Computed values

When Tl$_2$Sc$_2$NpS$_6$ (C2/m, monoclinic) is calculated with r2SCAN+rVV10, the m$_e$*[100] is 2.5 m0, the effective mass of electrons along the crystallographic b axis is 3.1 m0 and the electron effective mass perpendicular to the ab plane is 30 m0. We ran r2SCAN on Ag$_5$Zn$_4$Al (P4/mmm, tetragonal) (remark: metallic, and in good metals electrons carry most of the heat) and found that its K/G is 4.28, its longitudinal acoustic velocity is 4.03 km s⁻¹, its S-wave velocity V$_S$ is 1.70 km s⁻¹, its average speed of sound is 1.92 km s⁻¹, its θ$_{Debye}$ is 229 K and its minimum lattice contribution to the thermal conductivity is 0.66 W/mK.